Computed values

Nb₄Rh₅Ir (space group P1̄), 193Ir Mössbauer parameters / DFT-r2SCAN / isomer shift against Ir metal (Ir) 1.30 mm/s
La₇IrPt₄ (space group Cm), 193Ir Mössbauer parameters / DFT-r2SCAN / isomer shift against Ir metal (Ir) 3.72 mm/s
La4IrZn3 (space group P4/mmm), 193Ir Mössbauer spectrum / DFT-r2SCAN / isomer shift against Ir metal (Ir) 2.18 mm/s
SrRuIrAs₂ (space group I4̄m2), 193Ir Mössbauer parameters / DFT-r2SCAN / isomer shift against Ir metal (Ir) -0.73 mm/s